First-principles data

monoclinic HfO2 (P21/c), interstitial Au, net spin 0 μB at charge +3 and 1 μB at charge +2
functional: r²SCAN
remark: one charge is never the lowest (negative U)
mass-weighted structural difference ΔQ = (Σ mi ΔR_i²)^½ between charge states +3 and +2: 2.17 amu^½ Å
largest shift in atomic position between the relaxed +3 and +2 charge states: 0.14 Å